When Au substituting for Zn in ZnPo (F-43m) (1 in 16) is calculated with HSE06 hybrid DFT, the calculated largest energy gap near the Fermi level is 0.206 eV and the calculated energy of the lowest unoccupied state relative to the highest occupied state is 0.000 eV.

When the (001) surface of BaHfSe3 (Cmcm, #63) (13.0 Å thin film) is calculated with DFT (PBEsol), the CBM depth below vacuum is 3.9 eV.

When MoTa2W (P4mm, #99) is calculated with DFT (PBEsol), the cell volume per atom is 16 Å³/atom.

When As3Fe2Ge7P5Si (P1, #1) is calculated with HSE06 hybrid DFT, the median optical transition energy E_med is 4.491 eV.